First-principles data

| Compound | Space group | Method | Remark | Mixing enthalpy with respect to Pmn21 Cu2CdSiS4 and Pmn21 Cu2CdGeS4 [meV per atom] |
|---|---|---|---|---|
| Cu4Cd2SiGeS8 | Pm | WC | doubtful: it includes the strain energy of another functional's geometry | 0.794 |